Computed values

At the DFT (PBEsol) level, rhombohedral K₆InAuS₄ in R3̄ shows a m_e* of 1.51 m₀. According to DFT (PBE), triclinic Mg₄SnGeSi₂N₈ in P1 has a m_e* of 0.30 m₀. At the rev-vdW-DF2 level, Al2S3 in Cc (remark: doubtful) shows a m_e* of 0.30 m₀. According to PW91, trigonal Hf₂Zr₂S₃Se₅ in P3m1 (+2% biaxial strain in the (0001) plane) has a m_e* of 0.51 m₀. According to DFT (PBE), monoclinic YLuTa₂O₈ in C2 (remark: doubtful) has a m_e* of 1.52 m₀. At the optB88-vdW level, orthorhombic Pb₂TiZrO₆ in Pmm2 (remark: doubtful) shows a m_e* of 1.00 m₀. At the AM05 level, tetragonal Mg₂ZrTiO₆ in P4/mmm shows a m_e* of 0.28 m₀. At the PBE+D3(BJ) level, vacancy-ordered double perovskite caesium hexachloroplumbate(IV) (+0.75% uniaxial strain along [111]) shows a m_e* of 0.64 m₀. According to r²SCAN+D3(BJ)-ATM, monoclinic Ge₂SiN₄ in Cc (-3% uniaxial strain along [010]) has a m_e* of 0.32 m₀. As measured, unstrained SiC (zincblende, F-43m) has an electron mass of 0.31 m_e. At the DFT (PBE) level, zinc-blende carborundum (+1.5% biaxial strain in the (001) plane) shows a m_e* of 0.30 m₀. According to DFT (PBE), trigonal Mg₂ZnO₃ in P3̄m1 (+0.8% uniaxial strain along [1-100]) has a m_e* of 0.30 m₀. According to DFT-LDA, trigonal SnSi₃ in P3 (remark: doubtful: the gap is so narrow that the bands may be inverted) has a m_e* of 0.28 m₀. According to DFT (PBEsol), rhombohedral Cs₂LiScCl₆ in R3̄m (remark: doubtful) has a m_e* of 2.45 m₀. At the revTPSS level, CdZnTe2 in R3m (-3.6% biaxial strain in the (0001) plane) shows a m_e* of 0.08 m₀. At the DFT (PBEsol) level, monoclinic Sc₂InN₃ in C2/m shows a m_e* of 0.40 m₀. According to LDA (VWN), trigonal CaMg₂Bi₂ in P3̄m1 (+1.5% uniaxial strain along [0001]) has a m_e* of 0.03 m₀. According to mBJ, monoclinic Zr₃GeO₈ in Cm has a m_e* of 1.11 m₀. According to DFT (PBE), rhombohedral CsNaF₂ in R3̄m has a m_e* of 0.44 m₀. According to WC, tetragonal Ga₂AlPAs₂ in I4̄m2 has a m_e* of 0.08 m₀. At the DFT (PBE) level, monoclinic Na₂AlInSi₄O₁₂ in C2 (+2.4% biaxial strain in the (001) plane, other dimensions held) shows a m_e* of 0.45 m₀. According to DFT (PBE), trigonal SnSi₄C₅ in P3m1 has a m_e* of 0.33 m₀. At the DFT (PBE) level, monoclinic InGaScAlO₆ in Cm (+2.4% biaxial strain in the (001) plane) shows a m_e* of 0.34 m₀. At the DFT (PBE) level, monoclinic Pb₄BeS₄Se in Cm shows a m_e* of 0.33 m₀. At the rev-vdW-DF2 level, orthorhombic InB₂N₃ in Amm2 (remark: doubtful: the gap is so narrow that the bands may be inverted) shows a m_e* of 0.37 m₀. According to DFT-LDA, Mg3Zn2O5 in R-3m (+3% uniaxial strain along [0001], other dimensions held) has a m_e* of 0.27 m₀. At the DFT (PBEsol) level, rhombohedral Zn₂ScAl₃O₈ in R3̄m shows a m_e* of 0.35 m₀. At the revTPSS level, rhombohedral ScInAl₂O₆ in R3 shows a m_e* of 0.38 m₀. According to DFT (PBE), baddeleyite (zirconium oxide) (-1.6% biaxial strain in the (100) plane) has a m_e* of 1.97 m₀. According to r2SCAN meta-GGA, orthorhombic InGaS₂Te in Imm2 has a m_e* of 0.25 m₀. According to LAK, AlGa3N4 in P-43m has a m_e* of 0.23 m₀. According to DFT (PBE), trigonal NaLiS₂ in P3m1 (+1.5% biaxial strain in the (0001) plane, other dimensions held) has a m_e* of 0.51 m₀. According to DFT (PBE), rhombohedral In₃ScO₆ in R3̄ (R-3 order with 50% unlike pairs) has a m_e* of 0.25 m₀.